Within DFT-r2SCAN, AuAg3F8 (space group C222, No. 21) is found to have a magnetic moment of 0.00 μB per atom.

C4H10CuN12 (space group P2_1/c, No. 14) was studied in r²SCAN+rVV10, where its magnetic moment equals 0.04 μB per atom.